Calculated properties

Compound & Space group & Method & DOS near EF (about ±0.2 eV) [states/eV per atom] & Spin polarization around the Fermi energy [%] & Largest local spin magnetic moment μ_spin [μB] & MAE (positive for easy axis) [meV atom⁻¹] & MAE per unit volume (positive for easy-axis anisotropy) [MJ/m³] & Orbital magnetic moment of the most magnetic element [μB] \\
\hline
Mn3CdGe2 & P6/mmm & GGA-PBEsol & 0.678 & -38.31 & 2.341 & -0.021 & -0.215 & 0.014 \\